Simulation summary

Formula	Symmetry	Case	Method	Remark	Result
rutile-type TiO2–ZrO2 superlattice with (100) interfaces	-	stress-free P2 phase, 3/1 cation-plane repeat, a, b, c directions of ideal rutile	LDA	the same calculation in PBEsol on the r2SCAN+rVV10 structure missed its lab check	electronic dielectric constant along a 6.66; ε_∞ along b 6.72; ε_∞ along c 7.54
TiC(100)-supported W_4 cluster (bare support)	-	putative global minimum, unreacted with the surface	GGA-PBEsol	the same calculation in r2SCAN+rVV10 missed its lab check	−E_form per atom of the adsorbed cluster, relative to isolated adatoms (positive = stable) 1.25 eV; per-atom energy with the bulk metal as zero 1.98 eV; average energy per atom needed to remove all atoms of the cluster from the surface to vacuum as free atoms 7.16 eV; E_frag (2 + 2 atoms, fragments adsorbed) 4.14 eV
orthorhombic Pca2_1 ZrO2 with La and Gd on 3.12% and 3.12% of the cation sites and compensating V_O on 1.56% of the O sites	-	stress-free, one SQS (Zr30LaGdO63), homogeneous switching, polar layers become spacers and spacers become polar	HSE06 on r²SCAN+rVV10 geometries	not checked against measurements	polarization switching barrier 35.2 meV per formula unit
reaction 3 Ir(C2H4)2Cp(g) + SiHCl3(g) + 5/2 H2(g) → Ir3Si(s) + 3 CpH(g) + 6 C2H4(g) + 3 HCl(g)	-	-	ωB97M(2) with measured sublimation enthalpies and rev-vdW-DF2's formation energy of the solid	the same calculation in ωB97M-V missed its lab check	298 K reaction enthalpy 3.44 eV
a free-standing (100) film of 6 cation layers cut from non-polar orthorhombic (Pbcn) ZrO2	-	indexed on a 5.0 × 5.6 × 5.2 Å cell, with 1 H2O taken up on each face per 29 Å² cell	one-shot HSE06 on r²SCAN+rVV10 orbitals and geometries	not checked against measurements; the Pbcn crystal isn't quite a minimum; sensitive to the arrangement of H; the k-mesh can miss a band edge	energy from the valence band maximum to the vacuum level (average of both surfaces) 7.69 eV; mean of the top- and bottom-surface EAs 1.95 eV; calculated bandgap energy (counting any surface states) 5.74 eV
Ga2O3 (amorphous)	-	O atom (neighbours Ga at 1.84 Å (which has 4 O), Ga at 1.95 Å (4 O), Ga at 2.06 Å (5 O); 3.09 Å from the defect) at an O vacancy holding one H (charge 0; as H on metal; the missing O was bonded to 3 Ga; nearest metals Ga at 1.6 Å, Ga at 2.0 Å, Ga at 2.1 Å, Ga at 3.3 Å and Ga at 3.4 Å)	LAK on r²SCAN geometries	not checked against measurements; a learned potential made the glass; this form is never the stable one in HSE06	Fermi contact coupling A_iso of ¹⁷O -55.8 MHz; ¹⁷O hyperfine coupling A_xx (smallest-magnitude principal value) -47.9 MHz; ¹⁷O hyperfine tensor eigenvalue of second-largest magnitude -48.1 MHz; ¹⁷O HFC tensor principal value of greatest magnitude -71.3 MHz
In-Ga-Zn oxide (amorphous, 10:1:1 metal atomic ratio)	-	O atom (bonded to 3 In; 3.20 Å from the defect) at an O vacancy (charge +2; the missing O was bonded to 3 In; nearest metals In at 2.1 Å, In at 2.3 Å, In at 2.5 Å, In at 2.9 Å and In at 3.4 Å)	LAK on r²SCAN geometries	such values missed their lab check; a learned potential made the glass	NQCC C_Q for ¹⁷O 5.49 MHz
gaseous YI2	-	name: yttrium diiodide	ωB97X-D3(BJ)	-	ZPVE 0.030 eV
(101)-oriented α-cristobalite SiO2 with a single-silanol surface concentration of 4.9 × 10¹⁴ cm⁻²	-	N atom (in C10H31N5Ta; bonded to H, 2 C and Ta) of reacted Ta(NMe2)5 (turned into C10H31N5Ta (with H from the slab, on O)), surface concentration Γ = 0.61 nm⁻²	r²SCAN on r²SCAN+rVV10 geometries	other products may be lower	atoms-in-molecules (AIM) charge on N in the ground state -1.20 e; atoms-in-molecules (AIM) charge on N with the core vacancy present and its charge counted -1.21 e; screening electrons gained by the adsorbate with the core hole (Bader count, which overstates charge transfer) 0.06
GaN(0001) with a full mixed monolayer on the first-layer Ga atoms (75% NH2, 25% NH3)	-	band of the torsion of NH2 bonded to Ga (mixed with the Ga-N stretch of NH2 bonded to Ga; the 2nd highest in wavenumber of 4 such; 2 modes per cell), in-plane cell area of 1.0 nm²	r²SCAN+rVV10	not checked against measurements; the slab has an unscreened polarization field	IR intensity per cell from the dynamic dipole normal to the surface 0.1 km/mol
bond-breaking step that turns adsorbed SiClI2 into adsorbed SiI2 plus chlorine adatom on Ni/Si-terminated NiSi(111)	-	-	harmonic transition-state theory on r²SCAN+rVV10//rev-vdW-DF2	the same calculation in rev-vdW-DF2 missed its lab check on barriers; the surface itself rearranges; a bond is so stretched that an adsorbate may be little more than its pieces	common logarithm of the rate constant of the back reaction in s⁻¹ per site, at 300 °C and unit coverages 1.4
an adatom of Zr on free-standing monolayer 1T-ZrSe2	-	-	HSE	the spin is unsure; such sites, shapes and spins missed their lab check	total magnetic moment (spin only) in charge state +2 0.0 μ_B
clean Ru(0001)	-	RuO4 adsorbed on a full inhibitor layer of benzaldehyde (bound by benzaldehyde → C7H5O* + ½ H2; 2.5 per nm²), less one molecule per cell,, A = 1.57 nm², P = 10 Pa	transition-state theory on rev-vdW-DF2//r²SCAN+rVV10	not checked against measurements; the adsorbed precursor has a lower state, perhaps behind a barrier; with estimated vibrations	log₁₀ of the equilibrium fractional surface coverage of the undissociated molecule at 250 °C, reactions excluded 0.0
interstitial C impurity at the asymmetric Σ75 grain boundary (3 -4 0)/(2 -11 10) of bcc Mo, misorientation angle 52.2°	-	site no. 3 of 140 in order of increasing energy from a machine-learning potential, 0.67 solutes per nm²	r²SCAN + Landauer transport	this method missed its lab check on pure metals' clean boundaries	change in specific resistance relative to the clean grain boundary 0.024 fΩ m²; specific resistance 0.969 fΩ m²; ⟨R⟩ for electrons impinging from the (3 -4 0) grain 53.6 %; ⟨R⟩ for electrons impinging from the (2 -11 10) grain 52.9 %; Landauer conductance per unit area 0.5501 ×10¹⁵ S/m²
zinc-blende GaAs	F-43m	interstitial Fe, neutral, 2 unpaired electrons, 1e20 defects/cm³	PBEsol (partly with r²SCAN force constants) + T-matrix and Boltzmann transport	the same calculation in r2SCAN missed its lab check; leaves out scattering by the defect's spin or reorientation	decrease in the lattice contribution to the thermal conductivity at 300 K 39 %; excess thermal resistivity at 300 K 18 m K/kW
CF2 adsorbed on hydroxylated bixbyite Y2O3(111), with 3.1 bridging OH per nm²	-	coverage 0.52 per nm², intact	HSE06-D3//r²SCAN+rVV10	not checked against measurements; at best metastable, as a reacted form is lower in r2SCAN+rVV10	adsorption energy (negative if bound) -2.40 eV
slab model of the monoclinic Hf0.5Zr0.5O2 (010) surface (P21/c, free-standing, 6 cation layers)	-	interleaved Hf and Zr planes, top and bottom surfaces each with 4 H2O adsorbed per 27 Å² cell	one-shot HSE06 on r²SCAN+rVV10 orbitals and geometries	not checked against measurements; some molecules are loosely bound and turn easily; sensitive to the arrangement of H	IP − IP_bare (each from the bulk valence band edge and averaged over both faces) -1.93 eV
clean Cu(100)	-	ordered monolayer of the phosphonic acid C2H7O3P (R-PO(OH)2 → RPO3H* + ½ H2, R = ethyl), 5.26 molecules/nm², 2 per cell	rev-vdW-DF2	not checked against measurements; a proton has passed between the heads, so the equation gives their average form	average reaction energy per adsorbate (uncoated surface and gas as reference, negative = favourable) -1.79 eV; area-normalised energy of reaction between the uncoated substrate and the vapour (negative when exothermic) -9.4 eV/nm²
amorphous Ga-Zn oxide (Ga:Zn = 1:5)	-	Zn atom (bonded to 4 O; 3.81 Å from the defect) at an O vacancy holding one H (charge +1; as H on metal; the missing O was bonded to 4 Zn; nearest metals Zn at 1.7 Å, Zn at 2.1 Å, Zn at 2.8 Å, Zn at 3.2 Å and Zn at 3.6 Å)	HSE06 on r²SCAN geometries	such values missed their lab check; a learned potential made the glass; includes a lasting rearrangement of the glass; the sign means little, as η is near 1	⁶⁷Zn NQCC (C_Q) -10.7 MHz
reaction MoF* + H* → Mo* + HF* on Mo/N-terminated β-Mo2N(001)	-	-	optB88-vdW//rev-vdW-DF2	this method puts whole depositions too far uphill	reaction energy at infinite separation of the adsorbed species 2.13 eV
wurtzite BeO	P63mc	Ge on Be's site, charge +2, no free-carrier scattering, averaged over directions	HSE06 (partly with r²SCAN force constants) + T-matrix and Boltzmann transport	the same calculation in r2SCAN missed its lab check on dopants that give free carriers; the defect's scattering is probably a little low	κ_L at 300 K with 1 × 10¹⁷ defects/cm³ 382 W/(m K); κ_L at 300 K with 1 × 10¹⁸ defects/cm³ 374 W/(m K); κ_L at 300 K with 1 × 10¹⁹ defects/cm³ 320 W/(m K); phonon thermal conductivity at 300 K and a defect density of 1 × 10²⁰ cm⁻³ 158 W/(m K); lattice thermal conductivity (LTC) with 1 × 10^21 defects/cm^3 at T = 300 K 42.4 W/(m K)
amorphous indium zinc oxide (1:5 In:Zn) with one O replaced by N	-	O site whose first shell was Zn (2.02, 2.04, 2.05 Å) and In (2.30 Å), electron chemical potential at the CBM, atomic chemical potentials set by ½N2 and ½O2	HSE06 (relaxed in HSE06)	a learned potential made the glass; not checked against measurements, and a related check on crystals missed; one site in one model	energy of formation for charge state +1 4.88 eV; energy of formation for charge state 0 4.58 eV; energy of formation for charge state -1 3.78 eV
amorphous In-Ga-Zn oxide (In:Ga:Zn = 5:1:6)	-	Zn atom (neighbours O at 1.90, 1.93 and 1.99 Å; H at 1.72 Å; nearest metal Zn at 3.17 Å; 1.72 Å from the defect) at interstitial H (charge 0; as H on metal; nearest metals Zn at 1.7 Å, Zn at 1.8 Å, Ga at 2.9 Å, In at 3.0 Å and Zn at 3.1 Å)	HSE06 on r²SCAN geometries	a learned potential made the glass; the structure isn't a minimum in HSE06; the isotropic part lacks core polarization; this form is never the stable one in HSE06	isotropic part of the ⁶⁷Zn hyperfine interaction -52.4 MHz; smallest-magnitude principal component of the zinc-67 hyperfine interaction -33.4 MHz; intermediate-magnitude principal value of the ⁶⁷Zn hyperfine tensor -54.9 MHz; principal ⁶⁷Zn HFCC (largest in magnitude) -68.8 MHz
SiH2OH adspecies on the Si termination of Mo3Si(110)	-	-	rev-vdW-DF2	-	net adsorbate charge (Bader partitioning of the electron density) -0.26 e; adsorbate-induced work function change, one adsorbate per 1.35 nm² -0.28 eV; highest-frequency harmonic mode of the adsorbate 3718 cm-1
TiSi(210) surface reaction SiI4* → SiI3* + I* (Si-terminated slab, cell edges b < c < a)	-	-	rev-vdW-DF2	not checked against measurements; an adsorbate has partly split	reaction energy at infinite separation of the adsorbed species -0.25 eV
gas-phase reaction SnMe(NMe2)3 + H2O → SnMe(NMe2)2(OH) + HNMe2	-	-	ωB97M-V//PBE0-D3(BJ)	not checked against measurements	ΔH_rxn at 298 K -27.7 kJ mol⁻¹; Δ_rG (298 K, 1 bar) -38 kJ mol⁻¹; Δ_rG (500 K, 1 bar) -46 kJ mol⁻¹; Δ_rG (700 K, 1 bar) -53 kJ mol⁻¹
anatase TiO2	-	Fe replacing Ti, charge 0, spin 2, about D2d symmetry, nucleus: O with 3 Ti at 1.93 to 1.98 Å, 3.85 Å from the atom with the most spin, mean of 8 alike	HSE	-	isotropic hyperfine parameter a for ¹⁷O -0.10 MHz; electron–nuclear dipolar coupling constant T for ¹⁷O (A∥ = A_iso + 2T) -0.22 MHz; ¹⁷O NQCC -1.30 MHz; EFG asymmetry parameter η 0.56; atomic spin population (Voronoi partitioning) 0.001 electrons; local p-channel spin population (PAW-sphere projection) 0.001 electrons
(-111) surface of monoclinic HfO2, bare at first, after ligand exchange of 3.1 O per nm² at a ratio of 2 F per O	-	reaction O(surface) + 2 HF(g) → 2 F(surface) + H2O(g), surface area of 1.31 nm² per cell	HSE06//r²SCAN+rVV10	not checked against measurements	average ΔE of reaction over the coverage range from zero to the present coverage -2.08 eV; mean reaction energy between 1.5 nm⁻² and this coverage -1.88 eV
cubic Si	Fd-3m	N_Si at the extrinsic Frank partial, Burgers vector 1/3⟨111⟩, line along ⟨110⟩, fault plane (111), core structure: 5/7 ring, with every atom fourfold, one defect per 15.4 Å of line	r²SCAN	this method missed its lab check	binding energy to the dislocation in charge state 0 (positive = attractive) 2.43 eV; binding energy to the dislocation in charge state +1 (positive = attractive) 2.35 eV
initially bare TiN(100), then modified (N replaced by O: 8.4 per nm²)	-	recoil ejection of Ti from the surface, kick along the outward normal to the Ti atom, which has 2 Ti-N and 3 Ti-O bonds to the surface and lies 0.36 Å below the highest atom, 0.71 nm² cell at 0 K	RPBE on r²SCAN geometries	not checked against measurements; the free atom's calculated spin isn't the real one's	unrelaxed removal energy of neutral Ti (all atoms fixed) 6.50 eV
amorphous InGaZnO4 (cooled at 3 K/ps)	-	Ga atom (neighbours O at 1.82, 1.87 and 1.90 Å; nearest metal Zn at 3.06 Å; 1.62 Å from the defect) with the most spin in its sphere at an O vacancy (charge +1; the missing O was bonded to 1 In, 1 Ga and 2 Zn; nearest metals Ga at 1.6 Å, In at 2.1 Å, Zn at 2.5 Å, Zn at 2.5 Å and Zn at 3.7 Å)	HSE06 on r²SCAN geometries	a learned potential made the glass; this form is never the stable one in HSE06	s-orbital spin population in the atom's PAW sphere 0.121 electrons; l = 1 projected spin population in the atom's PAW augmentation sphere 0.116 electrons; l = 2 spin population in the atom's PAW augmentation sphere 0.007 electrons
an O vacancy near the interface of amorphous SiO2 on amorphous InGaZnO4	-	3.2 Å into the amorphous SiO2 from interface 1, at a site bonded to 2 Si	HISS	one site in one model; a metastable level in HSE06; the same calculation in HSE06 missed its lab check	(+1/0) charge transition level above the VBM of amorphous InGaZnO4 1.59 eV